DFT results

According to transition-state theory on PBE0-D3(BJ) on r²SCAN+rVV10 geometries, one HCl molecule in amorphous SiO2 (low density) (remark: not checked against measurements; the glass is a bond-switching model; may hold only below about 10^5 Pa; uncertain by an order of magnitude or more; a real film may be far more permeable; in some cells the top is approximate, as no saddle converged) has a log10 of the permeability in mol/(m s Pa) (dilute gas, 25 °C, median over 5 cells) of -14.8.
At the ωB97M-V/SMD//B3LYP-D4 level, the aqueous cleavage of the Ga-P bond of Ga(OH)2(H2O)-PH2 (a cluster model of GaP) by water (6 further explicit waters, in pure water, hydrolysis) (remark: this method missed its lab check; in ωB97M-V/SMD it lies below a neighboring minimum, so is no barrier from that side; includes the metal's uptake of water; the metal may hold too few waters) shows a Gibbs energy of the second transition state relative to the separated reactants (Ga-P breaks, 25 °C) of 2.7 kJ/mol.
At the PBEsol + Landauer transport level, the fcc Cu Σ13 (510)[001] symmetric tilt GB with C at the boundary (at interstitial sites, 1.02 atoms nm⁻² of solute) (remark: the same calculation in r2SCAN missed its lab check on pure metals' clean boundaries; may not be converged) shows a specific resistance added to the clean boundary's of 0.125 fΩ m², a specific resistance of 0.237 fΩ m², a mean electron reflection probability of 21.1 % and a Landauer conductance per area of 0.8927 ×10¹⁵ S/m².
According to RPBE//rev-vdW-DF2, Si3H8* → SiH3SiH2* + SiH3* on Si-terminated CoSi2(111) (remark: an adsorbed state has a lower form, perhaps behind a barrier; the reactant is unbound in this method, so this means little) has an activation barrier from the adsorbed reactant of 0.97 eV.
According to transition-state theory on HSE06-D3(BJ)//r²SCAN+rVV10, (dimethylamino)trimethylsilane adsorbed on OH-terminated wurtzite ZnO(0001) with a bridging hydroxyl density of 5.6 nm⁻² (1.08 nm² of surface per supercell) (remark: not checked against measurements; includes a rearrangement of the surface; the polar slab has an unscreened field) has a Arrhenius activation energy of molecular desorption (250 °C) of 0.82 eV, a log10 of the rate constant of molecular desorption in s⁻¹ (150 °C) of 9.2, a log10 of the rate constant of molecular desorption in s⁻¹ (250 °C) of 11.1 and a log10 of the rate constant of molecular desorption in s⁻¹ (350 °C) of 12.4.
According to optB88-vdW//rev-vdW-DF2, the reaction H2* → 2 H* on Si-terminated ZrSi2(021) (axes c < a < b) (remark: not checked against measurements) has a reaction energy (each species adsorbed separately) of -0.96 eV.
At the r²SCAN + transition-state theory with r²SCAN vibrations level, the osmium self-interstitial in Al3Os2 (space group No. 139) (remark: this method missed its lab check on diffusion in compounds; its lowest form is Os on Al's site plus Al interstitial; a lower path may exist; uses lower magnetic states in which it wasn't relaxed) shows a log10 of the defect's own diffusion coefficient in cm²/s at 300 °C (along c) of -9.3.
At the PBE0-D3(BJ) level, gaseous CH3NHCH2CH2N(CH3)CH3 shows a shortest C-H distance of 1.090 Å, a longest C-H distance of 1.10 Å, a shortest C-N distance of 1.440 Å, a longest C-N distance of 1.45 Å, a N-H distance of 1.01 Å and a C-C distance of 1.52 Å.
At the HSE06 level, Ge on Si's site next to a vacancy of N in β-Si3N4 (space group P63/m) (on the N site with 3 Si neighbours at a mean 1.74 Å, net spin 1 μB at charge -2 and 0 μB at charge -3, in a metastable form at charge -2) (remark: it has rearranged away from the named sites; such values missed their lab check) shows a relaxation energy (charge -2, from the geometry of charge -3) of 1.04 eV, a Huang Rhys factor (charge -2, from the geometry of charge -3) of 27, an effective phonon energy (charge -2, along the -2/-3 configuration coordinate) of 33 meV, a relaxation energy (charge -3, from the geometry of charge -2) of 1.06 eV, a Huang Rhys factor (charge -3, from the geometry of charge -2) of 27 and an effective phonon energy (charge -3, along the -2/-3 configuration coordinate) of 34 meV.
At the rev-vdW-DF2//r²SCAN+rVV10 level, the reaction BH2* + H* → BH* + H2(g) (elimination from an adsorbed fragment; the group's H leaves with the other site's H) at the two atoms of one dimer (Ge-BH2 and Ge-H) on otherwise H-covered Si(001)-2×1 (2.36 nm² cell) (remark: not checked against measurements; other bonds change too; the initial surface has a lower form; the surface rearranged as it relaxed) shows a reaction energy (to the separated products) of 1.11 eV and a reaction energy (to the adsorbed products, before desorption) of 1.08 eV.
According to DD-PBE0 on r²SCAN geometries, an additional beryllium atom in the amorphous InGaZnO4 matrix (defect charge +2, ensemble average over cells) (remark: not checked against measurements; a learned potential made the glass; a lower path may be missing) has a barrier to migrate 10 Å from its lowest site of 2.64 eV.
At the PBE0-D3(BJ)//ωB97X-D3(BJ) level, the gas-phase dissociation TaCl5(NHMe2) → TaCl5 + HNMe2 (remark: not checked against measurements) shows a bond dissociation energy at 0 K of 1.30 eV.
At the HSE06 on r²SCAN geometries level, an O atom (bonded to 2 Ga and 1 Zn; 3.03 Å from the defect) at an O vacancy holding one H (charge -1; as H on metal; the missing O was bonded to 1 In, 1 Ga and 2 Zn; nearest metals Zn at 1.9 Å, Ga at 1.9 Å, In at 2.3 Å, Zn at 2.4 Å and Ga at 3.5 Å) in low-density a-InGaZnO4 (ρ = 5.53 g/cm³) (remark: such values missed their lab check; a learned potential made the glass; it may ionize in a larger cell; metals trap two of the electrons, and in HSE06 such forms are almost never as stable as charge +1) shows a quadrupole coupling C_Q of ¹⁷O of 4.73 MHz.
According to r2SCAN, a Zn atom (bonded to 4 O at 1.85 to 2.05 Å) in amorphous In-Ga-Zn oxide (In:Ga:Zn = 2:1:2) (defect-free, quenched sample 2) (remark: such values missed their lab check; a learned potential made the glass) has a quadrupole coupling C_Q of ⁶⁷Zn of -24.5 MHz and a field-gradient asymmetry η of 0.80.
According to BEEF-vdW on rescaled rev-vdW-DF2 geometries, Ge substituting for one Al atom at a depth of 4.2 Å in Al/Ru-terminated RuAl(110) (remark: the same calculation in rev-vdW-DF2 missed its lab check on pure metals) has a substitution energy (Ge taken from solid Ge, Al returned to solid Al) of 0.57 eV.
According to transition-state theory on rev-vdW-DF2//r²SCAN+rVV10, the reaction F* + MoOCl4 → MoOFCl4* (bound by one of its O in the place of that F) on amorphous Al2O3 with 7.2 × 10¹⁴ F atoms/cm² (at a gas pressure of 10 Pa, in a 1.11 nm² simulation cell) (remark: this method missed its lab check on sticking probabilities; includes a rearrangement of the surface; one patch of a glass that a learned potential made; the product can fall back, so it assumes a further step that takes 1 s; the slab has a lower form; with estimated vibrations) has a log10 of the net rate per site in s⁻¹, ignoring competing reactions (150 °C) of -9.1, a log10 of the net rate per site in s⁻¹, ignoring competing reactions (250 °C) of -10.1, a log10 of the net rate per site in s⁻¹, ignoring competing reactions (350 °C) of -10.9 and a log10 of the net rate per site in s⁻¹, ignoring competing reactions (450 °C) of -11.4.
According to ωB97X-D3(BJ), the gas-phase silylation Pt(CH3)3Cp + SiH4 → Pt(SiH3)(CH3)3 + CpH (remark: a species has a lower, rearranged form) has a reaction entropy at 298 K and 1 bar of 37.2 J/(mol K) and a zero-point contribution to the reaction enthalpy of 3.4 kJ/mol.
According to ωB97M-V//ωB97X-D3(BJ), the gas-phase dissociative ionization e⁻ + Ta(tBu)Cl4 → Ta(tBu)Cl3 + Cl⁺ + 2 e⁻ (remark: not checked against measurements) has a thermochemical threshold energy at 0 K of 16.59 eV.
At the r²SCAN-D4//ωB97X-D3(BJ) level, gaseous WO2H (name: hydridodioxotungsten) (remark: not checked against measurements; a ground state's spin is unsure) shows an adiabatic electron affinity of 2.05 eV and an anion vertical detachment energy of 2.51 eV.
At the HSE06 level, Cr on Sc's site in ScAl7N8 (space group Cm) (an ordered alloy) (remark: less sure for a partly filled d or f shell; the host's gap may be too narrow; this method missed its lab check) shows a transition level above valence band (+2/+1) of 0.45 eV, a transition level below conduction band (+2/+1) of 4.92 eV, a transition level above valence band (+1/0) of 2.80 eV, a transition level below conduction band (+1/0) of 2.57 eV, a transition level above valence band (0/-1) of 3.83 eV and a transition level below conduction band (0/-1) of 1.55 eV.
According to PBEsol + non-self-consistent spin-orbit coupling on rescaled r²SCAN geometries, a free-standing 0.9 nm thick (0001) film of Pd2Si (space group P-62m) (5 atomic layers, both faces Pd/Si-terminated and cut 1.75 Å above the next Pd/Si layer, 300 K, current along [1-100]) (remark: not checked against measurements) has a ballistic conductance per width of 3.77 G₀/nm, a ballistic conductance per cross-sectional area of 0.329 ×10¹⁵ S/m², a ratio to the bulk's ballistic conductance per area of 0.960 and a ratio to the bulk's conductivity (at the same constant relaxation time) of 0.917.
According to r²SCAN+rVV10, Si-doped m-ZrO2 (P21/c), 6.25 cat% Si (+1% biaxial strain relative to the polar phase's (111) plane, lowest-energy orientation for this phase, one Zr30Si2O64 SQS cell) (remark: the monoclinic phase is strongly distorted) has a mean Bader charge of Si of 3.29 e, a mean Bader charge of Zr of 2.69 e and a mean Bader charge of O of -1.36 e.
According to HSE06, titanium at the molybdenum position in alpha-molybdenum ditelluride has a distance from the Ti atom to its nearest neighbour, Te (charge 0) of 2.71 Å, a displacement of the Ti atom from the lattice site (charge 0) of 0.04 Å, a distance from the Ti atom to its nearest neighbour, Te (charge -1) of 2.71 Å and a displacement of the Ti atom from the lattice site (charge -1) of 0.04 Å.
At the HSE06 level, a hydrogen interstitial in baddeleyite-type hafnium oxide (charge 0, spin 1/2, about C1 symmetry, nucleus: H with 1 O at 1.80 Å and 2 Hf at 2.13 to 2.50 Å, part of the defect and with the most spin) (remark: this charge is never the stable one) shows a principal ¹H hyperfine value (smallest in size) of 1113 MHz, a principal ¹H hyperfine value (middle in size) of 1121 MHz and a principal ¹H hyperfine value (largest in size) of 1136 MHz.
According to rev-vdW-DF2, the elementary step CHCHCHCHCHO* + O* → CHCCHCHCHO* + OH* on Mo(110) (remark: not checked against measurements) has a reaction energy (each species adsorbed separately) of 0.43 eV.
According to HSE06, a pair made of a lanthanum monovacancy and a hydrogen interstitial in hexagonal lanthanum oxide (energetically preferred configuration in each charge state) (remark: not checked against measurements) has a relaxation volume (charge -2, Fermi level at the valence band top) of 7.5 Å³, a relaxation volume (charge -2, Fermi level at the conduction band bottom) of 5.8 Å³, a slope of the formation energy with tensile biaxial strain in the (001) plane (charge -2, Fermi level at the valence band top) of -88 meV/%, a slope of the formation energy with tensile strain under uniaxial stress along [100] (charge -2, Fermi level at the valence band top, minimum over orientations) of -22 meV/% and a slope of the formation energy with tensile strain under uniaxial stress along [100] (charge -2, Fermi level at the valence band top, maximum over orientations) of -1 meV/%.
According to a mean-field microkinetic model on optB88-vdW//rev-vdW-DF2 (worse than guessing on published processes), thermal ALD of WSi2 on Si-terminated tetragonal WSi2(112) from W(CO)6, then SiH3Cl (doses: 10 Pa for 2 s then 100 Pa for 10 s, with 5 s purges) (remark: this model missed its lab check; growth from the precursor alone may be false; the model has no sink for the precursor's carbon, so any that stays limits growth; some by-products' volatility is assumed; saturation is unsure, as dense layers rebuild the surface; no growth of WSi2, with solid SiC favoured; that may be false, as this functional puts deposition too far uphill) has a net Si growth per cycle (100 °C) of 0.00 atoms/nm² and a net W growth per cycle (100 °C) of 0.00 atoms/nm².
At the HSE06 ΔSCF on r²SCAN geometries level, an In atom (neighbours O at 2.02, 2.07, 2.08, 2.22 and 2.33 Å; nearest metal Zn at 2.99 Å; 2.72 Å from the defect) at interstitial H (charge +1; as a hydroxyl; nearest metals In at 2.6 Å, In at 2.7 Å, In at 2.7 Å, Zn at 2.9 Å and Ga at 3.0 Å) in amorphous In-Ga-Zn-O (In:Ga:Zn = 3:1:2) (remark: not checked against measurements; a learned potential made the glass; the structure isn't a minimum in HSE06; without the cell's charged background, about 0.2 eV higher per unit of positive charge) shows a core-level In 3d binding-energy shift (relative to its element's mean in the defect-free film) of 0.02 eV.
At the r2SCAN level, O on S's site next to Ta on Mo's site in 2H-MoS2 (space group P63/mmc) (2H polytype, at the measured lattice, charge -1, Cs symmetry, local vibrational mode: the 2nd highest of 3) (remark: may lie within the host's longitudinal optical band) shows a harmonic wavenumber of 495 cm-1.
At the DD-r²SCAN level, a pair made of nitrogen at the oxygen position and a hydrogen interstitial in anatase titanium dioxide (space group No. 141) (energetically preferred configuration in each charge state) (remark: not checked against measurements) shows a relaxation volume (charge 0) of 2.4 Å³, a slope of the formation energy with tensile biaxial strain in the (001) plane (charge 0) of -38 meV/%, a slope of the formation energy with tensile strain under uniaxial stress along [100] (charge 0, minimum over orientations) of -35 meV/% and a slope of the formation energy with tensile strain under uniaxial stress along [100] (charge 0, maximum over orientations) of 4 meV/%.
At the HSE06 on r²SCAN geometries level, InGaZnO4 (R3m) with Si on 11.1% of the Zn sites (1.4×10²¹ cm⁻³) (crystal with Ga and Zn in separate layers, periodic array of neutral dopants, at the undoped r2SCAN lattice, no spin-orbit coupling) (remark: not checked against measurements) shows a Fermi level above the conduction band edge of 1.982 eV.
According to r²SCAN on HSE06 geometries, a pair made of boron at the gallium position and the nitrogen self-interstitial in wurtzite gallium nitride (space group No. 186) (charge +2, spin 1/2, about Cs symmetry, nucleus: Ga with 4 N at 1.91 to 1.94 Å, 4.05 Å from the atom with the most spin) has a quadrupole coupling eQVzz/h of ⁶⁹Ga of 13.1 MHz and a net spin on the atom (in its Voronoi cell) of 0.004 electrons.